DFT results

compound; space group; theory; modulus of rigidity (G) [GPa]; Young's modulus (Y) [GPa]
Hf5TaC4; C2/m, monoclinic; r2SCAN; 73; 195